Calculated properties

When the initial uptake of bis(cyclopentadienyl)ruthenium with no inhibitor on bare Ru(0001) versus hydroxylated monoclinic HfO2(-111), with 2.3 terminal OH and 2.3 bridging OH per nm² (precursor gas at 10 Pa) is calculated with transition-state theory on rev-vdW-DF2//r²SCAN+rVV10 (no better than guessing on published processes) (remark: this method missed its lab check on sticking probabilities; first steps on ideal surfaces, not a film's selectivity; the reference surface relaxed to a lower form; this approach missed its lab check on selectivity; uptake on Ru(0001) may be too high; uptake on crystalline HfO2 may be too high), the log10 of the uptake rate on Ru(0001) over that on crystalline HfO2 (150 °C) is 18.8, the log10 of the uptake rate on Ru(0001) over that on crystalline HfO2 (250 °C) is 16.0 and the log10 of the uptake rate on Ru(0001) over that on crystalline HfO2 (350 °C) is 14.1.